We ran r²SCAN on the (100) surface of SrAg2In3 in C2/m and found that its work function is 3.90 eV. We ran r2SCAN+rVV10 on orthorhombic Sr2PO3N in Pnma and found that its shear modulus is 44 GPa and its Young's modulus is 115 GPa. We ran the bands' velocities (r2SCAN, with PBEsol's spin-orbit correction) on orthorhombic PbSc3S in Cmcm and found that its plasma energy in r2SCAN, with any correction for spin-orbit coupling is 2.83 eV. When the (110) surface of Fe2TiO5 in Cmc21 is calculated with r²SCAN, the surface energy is 0.91 J/m2. We ran HSE06 on orthorhombic SnCd2SiN4 in Pmn21 and found that its lattice thermal conductivity in its best direction at 300 K by the Boltzmann equation in HSE06 is 25.01 W/(m K). When defect chalcopyrite ZnGa2Se4 in I-4 is calculated with r2SCAN with the gap of HSE06, with independent particles, the film's extinction coefficient k at 365 nm is 0.33 and the film's refractive index n at 365 nm is 3.31. When orthorhombic InCaON in Pca21 is calculated with Boltzmann equation in r2SCAN, the share of the lattice thermal conductivity that is tunnelling between modes at 300 K by the Boltzmann equation in r2SCAN is 1.55 %, the ratio of the best direction's lattice thermal conductivity to the worst's at 300 K by the Boltzmann equation in r2SCAN is 1.79, the lattice thermal conductivity in its worst direction at 300 K by the Boltzmann equation in r2SCAN is 11.79 W/(m K), the mean width of the phonons, as a share of their frequency, at 300 K by the Boltzmann equation in r2SCAN is 0.82 % and the mean lattice thermal conductivity in r2SCAN at 300 K is 16.3 W/(m K). We ran r²SCAN on a (321)-oriented surface of tetragonal Sn2AlNb5 in I4/mcm and found that its work function is 4.31 eV. When a (010)-oriented surface of alpha-TiO is calculated with r²SCAN, the work function is 2.67 eV. Measurements on TiO (phase not stated) find a work function of 4.7 eV (photoemission spectroscopy). We ran r²SCAN on orthorhombic InMgLiO3 in Imm2 and found that its volume is 10.2 Å³/atom. We ran r2SCAN+rVV10, with independent particles on trigonal Gd3AsS2 in P-3m1 and found that its film's extinction coefficient k at 193 nm is 1.63 and its film's refractive index n at 193 nm is 2.19. When tetragonal Zn3Ni4Mn in I4/mmm is calculated with r²SCAN, the volume is 11.7 Å³/atom.